Sc2Zr5In (Amm2) / r2SCAN / nearest neighbours (Sc–In) 3.14 Å / nearest neighbours (Zr–Zr) 3.14 Å / nearest neighbours (Zr–In) 3.16 Å / nearest neighbours (Sc–Zr) 3.18 Å
MnNi6Al5 (Cmmm) / r2SCAN / states at the Fermi level 0.43 per eV per atom
CaSc2Au4Zn intermetallic (R-3m) / r2SCAN (remark: metallic, and in good metals electrons carry most of the heat) / bulk over shear modulus 4.11 / longitudinal sound speed 2.75 km/s / transverse sound speed 1.18 km/s / mean sound speed 1.33 km/s / Debye temperature 147 K / minimum lattice thermal conductivity 0.39 W/(m K)
ScZr4Ru intermetallic (C2/m) / r2SCAN / volume 21.2 Å³ per atom
4H-PbI2 / r²SCAN+rVV10 / electron density of states mass 0.49 m_e / effective density of conduction states at 300 K 8.7e+18 per cm³ / distance to the next conduction band 0.00 eV / hole mass 1.1 m_e / hole density of states mass 1.0 m_e / effective density of valence states at 300 K 2.7e+19 per cm³
C10H8O5 (P-1) / r²SCAN+rVV10 / mean Bader charge (C) 0.31 e / mean Bader charge (H) 0.40 e / mean Bader charge (O) -1.25 e
Sr2AuIn7 intermetallic (P4mm) / r2SCAN / states at the Fermi level per eV per atom of its element (Sr 4d) 0.21 / states at the Fermi level per eV per atom of its element (Au 5d) 0.052 / states at the Fermi level per eV per atom of its element (In 5s) 0.044 / states at the Fermi level per eV per atom of its element (In 5p) 0.22
Sr2Ir4Sn3Bi intermetallic (P-4m2) / r2SCAN / states at the Fermi level 0.49 per eV per atom
potassium mercury uranium chloride (KHg2UCl6) (Fm-3m) / r²SCAN+U shifted to the HSE06 gap / direct absorption at 589 nm 2.2 per μm / efficiency of an ideal solar cell 0.5 μm thick by direct absorption 15.1 %
sodium holmium bromide (Na3HoBr6) (R3) / r²SCAN+rVV10 shifted to the HSE06 gap (remark: 4f levels left out) / onset of direct absorption at 1 per μm 5.87 eV / calculated onset above band gap 0.08 eV / onset of direct absorption at 10 per μm 5.92 eV / direct absorption at 589 nm 0.00 per μm / efficiency of an ideal solar cell 0.5 μm thick by direct absorption 0.0 %
V4NiGeC2 (P-6m2) / r2SCAN / permittivity at 633 nm (ε1) 0.00 / permittivity at 633 nm (ε2) 23
LaHfTaIr2 (I-4m2) / r2SCAN / states at the Fermi level per eV per atom of its element (La 5d) 0.79 / states at the Fermi level per eV per atom of its element (La 4f) 0.069 / states at the Fermi level per eV per atom of its element (Hf 5d) 0.48 / states at the Fermi level per eV per atom of its element (Ta 5d) 0.62 / states at the Fermi level per eV per atom of its element (Ir 5d) 0.19